Simulation summary

1. SrPd2Sb in Pnma, (010) surface, 10.6 Å film: r2SCAN+SOC electronic density of states near the Fermi level (within about 0.2 eV) 0.331 states/eV per atom
2. BaCrS2 in P4/nmm, #129: DFT (PBEsol) electronic density of states near the Fermi level (within about 0.2 eV) 0.153 states/eV per atom, spin polarisation near the Fermi level 56.72 %, largest atomic spin magnetic moment 3.206 Bohr magnetons